Simulation summary

HSE predicts that Cuᵢ in beta-strontium cyanamide has a trap level Et − Ev (+/-) of 3.52 eV and a trap depth Ec − Et (+/-) of 0.86 eV.
r²SCAN predicts that the (10-11) surface of MgZn2N2 (P-3m1) (ending in Zn over N, from the bulk band edges) has an ionization potential (IP) of 3.8 eV.
r²SCAN predicts that a (201) slab of Ag₂CuF₄ (Cmmm) (F termination above Ag₂CuF₂) has a local moment on the copper atoms nearest the surface of 0.74 μ_B.
r2SCAN+rVV10 gives NiSe2 (P-3m1) a geometric thickness of one layer (without vdW radii) of 2.51 angstrom, a strain ε of the layer when freed from the bulk of -1.9 %, an interlayer d-spacing of the bulk of 4.97 angstrom and a closest atomic contact between neighboring layers of 3.25 angstrom.